According to r2SCAN+D3(BJ), V substituting for Te in Bi2TeO5 (space group Aem2) (1 in 4) has a net spin moment of the cell of 1 μB and a largest spin moment on one atom of 0.705 μB.
At the mBEEF level, silver at the nickel position in AuNiPdMn (space group I-4m2) (1 of 8 replaced) (remark: doubtful: a reported test of magnetic order or of stability may not show what is said of it) shows a net spin moment of the cell of 0.604 μB.
At the mBJ level, sulfur at the nitrogen position (4-fold site) in Li₃H₃N₂ (space group Pm) (1 of 8 replaced) (remark: doubtful) shows a net spin moment of the cell of 1 μB.
According to r2SCAN+D3(BJ)-ATM, neutral antisite osmium on the iodine sublattice (site 4 of 5) in OsLa₆I₁₀ (space group P-1) (supercell of 34 atoms) has a net spin moment of the cell of 1 μB and a largest spin moment on one atom of 0.072 μB.
According to r2SCAN, nickel at the cobalt position in CoNbSi (space group F-43m) (1 of 16 replaced) (remark: doubtful: the moment doesn't fit the electron count, so bands are partly filled on this k-mesh) has a net spin moment of the cell of 0.555 μB and a largest spin moment on one atom of 0.063 μB.
At the PBEsol level, the neutral phosphorus vacancy in Al₂GaInP₄ (space group I-4) (supercell of 32 atoms) (remark: doubtful) shows a net spin moment of the cell of 0.333 μB and a largest spin moment on one atom of 0.042 μB.
At the SCAN+rVV10 level, beryllium at the germanium position in Ag₂GeS₃ (space group Cm) (1 of 6 replaced) (remark: doubtful) shows a net spin moment of the cell of 0.470 μB and a largest spin moment on one atom of 0.058 μB.
At the vdW-DF level, bismuth at the selenium position in cinnabar-type HgSe (space group P3₂21) (1 of 12 replaced) (remark: doubtful: the moment doesn't fit the electron count, so bands are partly filled on this k-mesh) shows a net spin moment of the cell of 0.734 μB and a largest spin moment on one atom of 0.335 μB.
According to r2SCAN+rVV10, the neutral silicon vacancy in SnCdSiO₅ (space group C2/c) (supercell of 48 atoms) has a net spin moment of the cell of 2 μB and a largest spin moment on one atom of 0.393 μB.
According to PBEsol, a neutral native iodine interstitial in MnTlAsI₆ (space group P312) (supercell of 27 atoms) has a net spin moment of the cell of 14 μB and a largest spin moment on one atom of 4.398 μB.
According to OFR2, neutral antisite sulfur on the bismuth sublattice in Bi₂ScS₄Br (space group C2/m) (supercell of 48 atoms) has a net spin moment of the cell of 1.005 μB and a largest spin moment on one atom of 0.203 μB.
According to r2SCAN, zirconium at the magnesium position in chalcopyrite MgGeP₂ (1 of 10 replaced) has a net spin moment of the cell of 2 μB and a largest spin moment on one atom of 0.704 μB.
At the rVV10 level, sulfur at the iodine position in AlSeI (space group C2/m) (1 of 12 replaced) (remark: doubtful) shows a net spin moment of the cell of 0.282 μB and a largest spin moment on one atom of 0.050 μB.
According to r2SCAN, Zn substituting for Bi in rhombohedral BiFeO3 (space group R3c) (1 in 6) has a net spin moment of the cell of 1 μB and a largest spin moment on one atom of 3.921 μB.
At the r2SCAN+rVV10 level, neutral antisite lithium on the cadmium sublattice in CdLiBO₃ (space group P-6) (supercell of 36 atoms) shows a net spin moment of the cell of 0.932 μB and a largest spin moment on one atom of 0.083 μB.
At the TM level, Pt substituting for Ag (next to 3 Te) in Rb2Ag2SeTe (space group P-6m2) (1 in 8) (remark: doubtful: the moment doesn't fit the electron count, so bands are partly filled on this k-mesh) shows a net spin moment of the cell of 0.555 μB and a largest spin moment on one atom of 0.183 μB.
At the HSE06 level, a neutral Rb interstitial in RbMg4Sb3 (space group R-3m) (32-atom cell) (remark: doubtful) shows a net spin moment of the cell of 0.000 μB and a largest spin moment on one atom of 0.000 μB.
At the TASK level, aluminum at the silicon position (site 1 of 2) in HfSiC₂ (space group P6₃mc) (8.33% Al-doped) (remark: doubtful: the k-mesh, or the interpolation on it, may be too coarse) shows a net spin moment of the cell of 0.382 μB and a largest spin moment on one atom of 0.030 μB.
According to LAK, the neutral magnesium vacancy in MgLi₂Si (space group F-43m) (supercell of 64 atoms) (remark: doubtful: the moment doesn't fit the electron count, so bands are partly filled on this k-mesh) has a net spin moment of the cell of 1.75 μB and a largest spin moment on one atom of 0.053 μB.
According to LDA, potassium at the strontium position (site 3 of 3) in δ-SrSiO₃ (1 of 6 replaced) has a net spin moment of the cell of 0.999 μB and a largest spin moment on one atom of 0.193 μB.
According to PBEsol, tantalum at the aluminum position in AlScO₃ perovskite (space group Pnma) (1 of 8 replaced) has a net spin moment of the cell of 2 μB.
According to r2SCAN, selenium at the bromine position in CsO₃Br (space group R3m) (1 of 9 replaced) has a net spin moment of the cell of 1 μB and a largest spin moment on one atom of 0.203 μB.
At the GAM level, iron at the cadmium position in CdCN₂ (space group R-3m) (1 of 13 replaced) shows a net spin moment of the cell of 4 μB and a largest spin moment on one atom of 3.572 μB.
According to LDA, manganese at the indium position (site 1 of 2) in ε-InSe (space group P-6m2) (1 of 16 replaced) has a net spin moment of the cell of 4 μB and a largest spin moment on one atom of 4.366 μB.
At the TASK level, lead at the gallium position in Ga₂Si₂O₇ (space group C2/m) (1 of 8 replaced) shows a net spin moment of the cell of 1 μB and a largest spin moment on one atom of 0.296 μB.
According to TASK, Fe substituting for Ga (site 1 of 3) in InGa2As3 (space group Pmm2) (1 in 8) has a net spin moment of the cell of 5 μB and a largest spin moment on one atom of 3.810 μB.
At the PBEsol level, the neutral iodine vacancy in K₂TeBr₄I₂ (space group C2/m) (supercell of 36 atoms) shows a net spin moment of the cell of 1 μB and a largest spin moment on one atom of 0.319 μB.
At the r2SCAN+rVV10 level, niobium at the tungsten position (site 2 of 3) in MoW₃Se₃Te₅ (space group Cm) (1 of 6 replaced) (remark: doubtful: the moment doesn't fit the electron count, so bands are partly filled on this k-mesh) shows a net spin moment of the cell of 0.750 μB and a largest spin moment on one atom of 0.153 μB.
At the r2SCAN-L level, silver at the copper position in CuFr₂F₆ (space group Fm-3m) (1 of 4 replaced) shows a net spin moment of the cell of 4 μB and a largest spin moment on one atom of 0.551 μB.
At the LDA level, phosphorus at the oxygen position (3-fold site) in AlAgO₂ (space group Pna2₁) (1 of 16 replaced) shows a net spin moment of the cell of 0.997 μB and a largest spin moment on one atom of 0.433 μB.
At the r2SCAN level, iodine at the sulfur position (site 1 of 3) in wurtzite-stannite ZnCu₂GeS₄ (1 of 16 replaced) shows a net spin moment of the cell of 1 μB and a largest spin moment on one atom of 0.179 μB.
At the LDA+U level, sulfur at the oxygen position (site 4 of 4) in Mn₄MgO₈ (space group C2) (1 of 16 replaced) shows a net spin moment of the cell of 0.000 μB and a largest spin moment on one atom of 3.750 μB.